Calculated properties

MEAM (force field) run on Pd₄Ni₅ (space group I4/mmm), (100) face, film thickness 7.8 Å finished: surface energy γ = 1.77 J/m2
GGA-PBEsol run on Ba9In4N (space group P-1) finished: D(E) averaged from about 0.4 eV below to about 0.4 eV above EF = 0.986 states/eV per atom